First-principles data

crystal & system & method & remark & transition level above valence band of GaAs (-1/-2) [eV] & transition level above valence band of GaAs (-1/-3) [eV] \\
\hline
arsenic vacancy near the interface between Al$_{2}$O$_{3}$ and Ga-terminated GaAs(001) & 1.7 Å into the GaAs from interface 1, its upper cation-terminated (001) face against Al$_{2}$O$_{3}$ & HSE & one site in one model; one charge is only metastable; the defect moves or rebonds away from this site; includes a wider rearrangement of the stack; this method missed its lab check & 2.08 & 1.34 \\